monoclinic InPtSr₃ (#12) was studied in DFT-r2SCAN, where its interband ε2 (0.5 eV) equals 50, its interband ε2 (0.75 eV) equals 34, its interband ε2 (1 eV) equals 26, its interband ε2 (1.25 eV) equals 19, its interband ε2 (1.5 eV) equals 18 and its interband ε2 (2 eV) equals 12. hexagonal VTiCAs (#187) was studied in DFT-r2SCAN, where its interband ε2 (0.5 eV) equals 56, its interband ε2 (0.75 eV) equals 49, its interband ε2 (1 eV) equals 46, its interband ε2 (1.25 eV) equals 36, its interband ε2 (1.5 eV) equals 32 and its interband ε2 (2 eV) equals 17. Within DFT-r2SCAN, orthorhombic Ag₄CaGe₂ (#65) is found to have an interband ε2 (0.5 eV) of 27, an interband ε2 (0.75 eV) of 25, an interband ε2 (1 eV) of 25, an interband ε2 (1.25 eV) of 17, an interband ε2 (1.5 eV) of 16 and an interband ε2 (2 eV) of 11. monoclinic ZrY₂CaAs₄ (#10) was studied in DFT-r2SCAN, where its interband ε2 (3 eV) equals 9.5 and its interband ε2 (5 eV) equals 8.0. tetragonal Eu₂SrSbBr₃ (#123) was studied in r2SCAN+rVV10, where its interband ε2 (3 eV) equals 2.7 and its interband ε2 (5 eV) equals 3.6. Within DFT-r2SCAN, monoclinic In₂Pt₃Pd₂ (#12) is found to have an interband ε2 (0.5 eV) of 69, an interband ε2 (0.75 eV) of 37, an interband ε2 (1 eV) of 29, an interband ε2 (1.25 eV) of 25, an interband ε2 (1.5 eV) of 22 and an interband ε2 (2 eV) of 16. Within DFT-r2SCAN, tetragonal Pd₅Y₄Ca (#123) is found to have an interband ε2 (3 eV) of 5.3 and an interband ε2 (5 eV) of 9.3. Within DFT-r2SCAN, tetragonal IrSrBN (#129) is found to have an interband ε2 (0.5 eV) of 14, an interband ε2 (0.75 eV) of 8.0, an interband ε2 (1 eV) of 7.1, an interband ε2 (1.25 eV) of 8.4, an interband ε2 (1.5 eV) of 8.7 and an interband ε2 (2 eV) of 11.